First-principles data

According to hybrid DFT (HSE06), a substitutional silver impurity at the zinc site in ZnMoO₄ (space group P2/c) (1 in 4) has a net spin moment of the cell of 1 μB and a largest spin moment on one atom of 0.543 μB.
According to TM, a substitutional palladium impurity at the scandium site (site 3 of 3) in monoclinic Sc₂O₃ (1 in 12) has a net spin moment of the cell of 1 μB and a largest spin moment on one atom of 0.570 μB.
According to DFT (r2SCAN), a neutral vacancy on the indium sublattice (4-fold site) in CuBiIn₄Se₈ (space group R3m) (28-atom cell) (remark: doubtful: the moment doesn't fit the electron count, so bands are partly filled on this k-mesh) has a net spin moment of the cell of 0.793 μB and a largest spin moment on one atom of 0.140 μB.
At the mTASK level, a substitutional antimony impurity at the molybdenum site in wolframite-type MgMoO₄ (1 in 4) shows a net spin moment of the cell of 1.002 μB and a largest spin moment on one atom of 0.342 μB.
According to DFT-PBEsol, a neutral vacancy on the arsenic sublattice (site 3 of 3) in ordered AlP₀.₂₅As₀.₇₅ (space group Pmn2₁) (32-atom cell) (remark: doubtful) has a net spin moment of the cell of 0.162 μB and a largest spin moment on one atom of 0.011 μB.
According to DFT (r2SCAN), a neutral sulfur antisite on the silver site in Na₂AgAsS₄ (space group I4̄) (32-atom cell) has a net spin moment of the cell of 0.998 μB and a largest spin moment on one atom of 0.168 μB.
According to DFT (r2SCAN), a neutral Li-on-Ru antisite in Li2MgRuO4 (space group P2/m) (32-atom cell) has a net spin moment of the cell of 9 μB and a largest spin moment on one atom of 1.753 μB.
At the HSE12s level, a substitutional titanium impurity at the tin site in La₄SnSe₃ (space group I4/mmm) (1 in 4) shows a net spin moment of the cell of 4.688 μB and a largest spin moment on one atom of 2.495 μB.
At the DFT (r2SCAN) level, a substitutional titanium impurity at the scandium site in ordered Sc₀.₄In₀.₄Ga₀.₂N (space group Immm) (1 in 6) shows a net spin moment of the cell of 0.958 μB and a largest spin moment on one atom of 0.512 μB.
According to DFT-PBEsol, a neutral vacancy on the potassium sublattice in CsKNiC₄N₄ (space group C2/c) (44-atom cell) has a net spin moment of the cell of 1 μB and a largest spin moment on one atom of 0.232 μB.
At the MS0 level, a substitutional rhenium impurity at the silicon site in HfSiO₄ (space group I4₁/amd) (12.5% Re) (remark: doubtful: the cell isn't fully relaxed) shows a net spin moment of the cell of 3 μB and a largest spin moment on one atom of 2.212 μB.
At the DD-RSH-CAM level, a neutral vacancy on the zinc sublattice (site 2 of 4) in Cd₃Zn₄S₇ (space group Cm) (28-atom cell) (remark: doubtful) shows a net spin moment of the cell of 2 μB.
According to rVV10, a substitutional bromine impurity at the selenium site (site 4 of 4) in Zr₃S₂Se₄ (space group P3m1) (1 in 16) (remark: doubtful) has a net spin moment of the cell of 0.266 μB and a largest spin moment on one atom of 0.039 μB.
According to r²SCAN+rVV10, a substitutional germanium impurity at the oxygen site (site 1 of 3) in α-MoO₃ (4.17% Ge) (remark: doubtful: the moment doesn't fit the electron count, so bands are partly filled on this k-mesh) has a net spin moment of the cell of 0.998 μB and a largest spin moment on one atom of 0.262 μB.
According to r²SCAN+rVV10, a substitutional phosphorus impurity at the selenium site (site 2 of 2) in ordered HgS₀.₂₅Se₀.₇₅ (space group Pmn2₁) (1 in 12) (remark: doubtful) has a net spin moment of the cell of 0.499 μB and a largest spin moment on one atom of 0.076 μB.
According to r²SCAN+rVV10, a substitutional hafnium impurity at the scandium site in Lu₂ScAlO₆ (space group R3) (1 in 4) has a net spin moment of the cell of 1 μB and a largest spin moment on one atom of 0.104 μB.
According to DFT (LDA), a substitutional carbon impurity at the nitrogen site (site 6 of 8) in ordered Sc₀.₅Ga₀.₁₂₅Al₀.₃₇₅N (space group Cm) (1 in 24) has a net spin moment of the cell of 1 μB and a largest spin moment on one atom of 0.622 μB.
According to DFT (r2SCAN), a substitutional copper impurity at the silicon site in thortveitite (Sc₂Si₂O₇) (space group C2/m) (25% Cu) has a net spin moment of the cell of 3 μB and a largest spin moment on one atom of 1.101 μB.
At the vdW-DF2 level, a substitutional silver impurity at the aluminum site in chalcopyrite CuAlSe₂ (1 in 8) (remark: doubtful: the moment doesn't fit the electron count, so bands are partly filled on this k-mesh) shows a net spin moment of the cell of 0.532 μB and a largest spin moment on one atom of 0.029 μB.
According to DFT-PBEsol, a neutral vacancy on the scandium sublattice in ScZn₂BiO₆ (space group R3) (40-atom cell) has a net spin moment of the cell of 3 μB and a largest spin moment on one atom of 0.233 μB.
At the r²SCAN+rVV10 level, a neutral nickel antisite on the copper site in CoNiCuSi (space group F4̄3m) (32-atom cell) (remark: doubtful) shows a net spin moment of the cell of 10.38 μB.
At the DFT (r2SCAN) level, a neutral vacancy on the barium sublattice in ordered Ba₀.₈Ca₀.₂F₂ (space group I4/m) (30-atom cell) shows a net spin moment of the cell of 2 μB and a largest spin moment on one atom of 0.506 μB.
According to DFT-PBEsol, a substitutional nickel impurity at the copper site in CsCu₃O₂ (space group P3̄m1) (1 in 18) has a net spin moment of the cell of 1 μB and a largest spin moment on one atom of 0.596 μB.
At the PBEsol+SOC level, a substitutional manganese impurity at the iridium site in NaBaIrH₆ (space group F4̄3m) (1 in 4) shows a net spin moment of the cell of 2 μB, a largest spin moment on one atom of 2.056 μB and a largest orbital moment on one atom, in size of 0.285 μB.